crystal  symmetry  method  result
In1 K2 Na1 P2  Ibam, #72  r²SCAN+rVV10 shifted to the HSE06 gap  calculated onset–gap separation (E_onset − E_gap) 0.13 eV; direct absorption edge (α = 10 μm⁻¹) 2.63 eV; coefficient of direct absorption for 589 nm light 1.8 per μm; theoretical maximum power conversion efficiency of a 0.5 μm thick solar cell from direct absorption 21.3 %
Cr1 Mo2 O8 Tl1  Pnma, #62  hybrid DFT (HSE06)  calculated band gap 4.2 eV
Ge2 Pt1  Cmce, #64  DFT (r2SCAN)  bulk modulus K 135 GPa
Ir1 La6 Rh2 Te3  C2/m, #12  r²SCAN+rVV10  Ir 5d PDOS per atom integrated over occupied states 8.1; mean energy of the filled iridium 5d states measured from the Fermi level -2.56 eV; Te 5s PDOS per atom integrated over occupied states 1.6; mean energy of the filled tellurium 5s states measured from the Fermi level -11.39 eV; Te 5p PDOS per atom integrated over occupied states 4.4; mean energy of the filled tellurium 5p states measured from the Fermi level -3.08 eV